Simulation summary

Zn2Pt2CuLa (Cccm) by SevenNet-0 (machine-learned potential) -> shear modulus (Hill average) 32.01 GPa, Young's modulus (Hill average) 88.73 GPa, highest zone-centre vibration of the computed cell 239.8 cm⁻¹, Poisson's ratio (Hill average) 0.386, longitudinal speed of sound in a polycrystal 3.923 km/s, transverse speed of sound in a polycrystal 1.690 km/s
WRu2Ge (P4/mmm) by PET-OMat-S (machine-learned potential) -> shear modulus (Hill average) 91.38 GPa, Young's modulus (Hill average) 244.2 GPa, elastic constant C11 408.3 GPa, elastic constant C12 129.5 GPa, elastic constant C13 205.0 GPa, elastic constant C33 339.4 GPa
ZnNiLu2 (Amm2) by SevenNet-l3i5 (machine-learned potential) -> shear modulus (Hill average) 15.40 GPa, Young's modulus (Hill average) 42.89 GPa, Poisson's ratio (Hill average) 0.393, longitudinal speed of sound in a polycrystal 3.025 km/s, transverse speed of sound in a polycrystal 1.271 km/s, elastic Debye temperature 156.0 K
ZnLaMg2P3 (P6_3/mmc) by PET-MAD-S 1.6 (machine-learned potential) -> shear modulus (Hill average) 39.33 GPa, Young's modulus (Hill average) 97.39 GPa, elastic constant C11 130.8 GPa, elastic constant C12 35.38 GPa, elastic constant C13 29.00 GPa, elastic constant C33 111.8 GPa
Pd3IrSc4 (P4/mmm) by MACE-MPA-0 (machine-learned potential) -> shear modulus (Hill average) 39.47 GPa, Young's modulus (Hill average) 106.1 GPa, elastic constant C11 157.1 GPa, elastic constant C12 91.47 GPa, elastic constant C13 96.99 GPa, elastic constant C33 140.2 GPa
Mg2PtSn (P4/mmm) by PET-MAD-S 1.6 (machine-learned potential) -> shear modulus (Hill average) 18.48 GPa, Young's modulus (Hill average) 50.39 GPa, elastic constant C11 85.00 GPa, elastic constant C12 53.38 GPa, elastic constant C13 48.79 GPa, elastic constant C33 81.14 GPa
SrV2O6 (C2/m) by GGA-PBEsol -> shear modulus (Hill average) 19.65 GPa, Young's modulus (Hill average) 47.39 GPa, Poisson's ratio (Hill average) 0.206, longitudinal speed of sound in a polycrystal 4.048 km/s, transverse speed of sound in a polycrystal 2.464 km/s
Li2KSbS4 (I-42m) by PET-OMat-S (machine-learned potential) -> shear modulus (Hill average) 12.01 GPa, Young's modulus (Hill average) 30.86 GPa, elastic constant C11 48.64 GPa, elastic constant C12 22.26 GPa, elastic constant C13 17.50 GPa, elastic constant C33 22.79 GPa